At the r²SCAN+SOC level, CaRh2Ge2 (P4/nmm) (remark: doubtful: it includes the strain energy of another functional's geometry) shows a formation enthalpy of -0.79 eV per atom.
According to PET-OMAD-S (machine-learned potential), ZnRh<sub>2</sub>Mo (P4/mmm, #123) (remark: without LO-TO splitting) has a highest optical phonon frequency at Γ of 237 cm⁻¹.
According to PET-MAD-S 1.6 (machine-learned potential), SrCaGe (P-62m) has a C44 of 30.62 GPa, a VRH Poisson's ratio of 0.216, a polycrystalline P-wave velocity of 4.288 km/s, a transverse elastic wave velocity in the polycrystal of 2.581 km/s and a Debye temperature Θ<sub>D</sub> from the average sound velocity of 272.0 K.
At the r²SCAN+D3(BJ)-ATM level, Sr incorporated on the Cd sublattice in cadmium indium oxide (I4<sub>1</sub>/amd, #141) (1 in 4) shows a substitution energy of -3.49 eV.
At the r2SCAN meta-GGA level, Cr<sub>3</sub>Mo<sub>5</sub>N<sub>8</sub> (Pmm2, #25) shows an a-axis lattice constant of 2.807 Å, a lattice parameter b of 10.96 Å and a c of 4.845 Å.
At the r2SCAN meta-GGA level, In<sub>2</sub>AuLa<sub>3</sub>Mg<sub>3</sub> (P31m, #157) shows an a-axis lattice constant of 7.802 Å and a c of 4.727 Å.
According to r2SCAN meta-GGA, the (0001) facet of Cu<sub>8</sub>Ag (R-3, #148) (12.5 Å film) has a work function Φ of 4.74 eV.
According to r²SCAN+rVV10, a (11-20)-oriented PbCoO6At surface (P312) (d_slab = 7.8 Å) has a largest atomic spin magnetic moment of 1.086 μB.
According to PET-OMat-S (machine-learned potential), Cd<sub>2</sub>BaCs<sub>2</sub>Te<sub>4</sub> (C2/m, #12) has a cell volume per atom of 43.6 A^3/atom.
According to r2SCAN meta-GGA, the (100) facet of tungsten digermanide (Pnma, #62) (12.7 Å film) has a work function Φ of 4.99 eV.
According to DFT (PBEsol), KFr<sub>3</sub>BrCl<sub>3</sub> (Amm2, #38) has a B<sub>0</sub> of 14 GPa.
According to optPBE-vdW, a thin (110)-oriented layer of ZnCaBa (about 11 Å thick, with Eu for the outermost Ba) has a work function Φ of 3.05 eV.
According to r2SCAN meta-GGA, a neutral vacancy on the Te sublattice (site 3 of 7) in Zn<sub>4</sub>Be<sub>3</sub>Te<sub>7</sub> (R3m, #160) (42-atom cell) has a theoretical max. energy gap near E<sub>F</sub> of 1.149 eV and a theoretical occupied-unoccupied gap of 1.149 eV.
According to HSE06 hybrid DFT, the (10-10) facet of Nb<sub>2</sub>TiC (P6<sub>3</sub>/mmc, #194) (8.0 Å film) (remark: doubtful: it includes the strain energy of another functional's geometry) has a surface energy of 2.75 J m⁻².
At the r²SCAN+rVV10 level, Mn incorporated on the Ta sublattice in D022 tantalum trialuminide (I4/mmm, #139) (11.1% Mn) shows a density of electronic states g(E) within roughly 0.4 eV on either side of the Fermi level of 0.184 states/eV per atom, a spin polarization ratio near the Fermi energy of -0.53 %, a total spin magnetic moment of the cell of 2.435 μB and a largest atomic spin magnetic moment of 2.973 μB.
At the DFT (PBEsol) level, Sn<sub>3</sub>Ge<sub>3</sub>Se<sub>4</sub>Te<sub>2</sub> (Cm, #8) shows a formation enthalpy of -0.28 eV per atom.
According to PET-MAD-S 1.6 (machine-learned potential), the (10-11) surface of Cu3Al2 (R-3m) (4.7 Å film) has a surface energy of 1.46 J m⁻².
At the r2SCAN meta-GGA level, S substituting for O (site 1 of 3) in gamma-Ti3O5 (C2/c) (1 in 20) shows an a-axis lattice constant of 10.06 Å, a lattice parameter b of 5.137 Å, a c of 7.366 Å, an average distance from the impurity site to the 4 nearest atoms of 2.310 Å and a lattice volume change on a per-atom basis of 3.627 %.
According to r2SCAN meta-GGA, neutral C in an interstitial position in BiPd<sub>9</sub>Hf<sub>2</sub> (P4/mmm, #123) (24-atom cell) has a maximum host-atom displacement of 0.178 Å.
At the DFT (PBEsol) level, a neutral La-on-Al antisite defect (4-fold site) in SnAl<sub>3</sub>Pt<sub>4</sub>La<sub>2</sub> (P-4m2, #115) (30-atom cell, from the pure elements) shows a defect formation energy of 0.84 eV.
According to DFT (PBEsol), the (100) facet of gallium(III) arsenide (P4<sub>2</sub>/mnm, #136) (6.9 Å film) has a CBM depth below vacuum of 4.26 eV. In experiments on GaAs (F-43m), the electron affinity is 4 eV (single crystal, (100) face, photoemission yield spectroscopy).
According to r2SCAN meta-GGA, RhCu<sub>2</sub>Se<sub>4</sub> (P2/m, #10) has an a-axis lattice constant of 5.985 Å, a lattice parameter b of 3.839 Å and a c of 6.359 Å.
According to HSE06 hybrid DFT, the (10-11) facet of Al<sub>4</sub>Pt<sub>2</sub>Ru (R-3m, #166) (10.8 Å film) has a work function Φ of 4.44 eV.
According to AM05, As incorporated on the Se sublattice (3-fold site) in Bi<sub>2</sub>Se<sub>3</sub>O<sub>10</sub> (C2/c, #15) (1 in 6) has a total spin magnetic moment of the cell of 1 μB and a largest atomic spin magnetic moment of 0.246 μB.